[r²SCAN+rVV10] free-standing (001) slab of polar orthorhombic (Pca21) HfO2 with 2 cation layers, polar c axis, 2 H2O adsorbed on each surface per 26 Å² cell, surfaces labeled by the as-cut polarization (remark: not checked against measurements; the film left that phase as it relaxed, and what it became depends on the search): excess energy per surface area (mean of both faces, relative to the crystal and free H2O at 0 K) = -0.187 J/m², energy relative to the bulk monoclinic (P21/c) phase and free H2O at 0 K = -108.3 meV per cation
[one-shot HSE06 on r²SCAN+rVV10 orbitals and geometries] free-standing (001) slab of monoclinic (P21/c) Hf0.5Zr0.5O2 with 4 cation layers, Hf/Zr alternating plane by plane, lateral cell relaxed, areas of the unrelaxed cut, unpassivated (remark: not checked against measurements; the film left that phase as it relaxed, and what it became depends on the search): excess energy per surface area (mean of both faces, relative to the crystal) = 0.933 J/m², energy relative to the bulk monoclinic (P21/c) phase = 387.5 meV per cation
[r²SCAN+rVV10] free-standing (010) slab of monoclinic (P21/c) ZrO2 with 4 cation layers, before adsorption (remark: not checked against measurements; the film left that phase as it relaxed, and what it became depends on the search): excess energy per surface area (mean of both faces, relative to the crystal) = 1.397 J/m², energy relative to the bulk monoclinic (P21/c) phase = 584.3 meV per cation, magnitude of the difference between its faces' vacuum levels = 0.00 eV